Within PBE0-D3(BJ) on r2SCAN+rVV10 geometries, one N2 molecule in non-crystalline SnO2 (remark: not checked against measurements; a learned potential made the glass; for the intact gas, which may also react with the glass; in some cells a lower path may be missing, or what the saddle joins is unconfirmed, or the top is approximate, as no saddle converged) is found to have a median of ETS − E_gas for permeation over 5 cells (TS: highest point of the easiest path through the glass, gas: free-gas reference state) of 4.85 eV and a median migration energy Em of 5 model cells (deepest site to the peak of the lowest-barrier path across the glass) of 3.07 eV.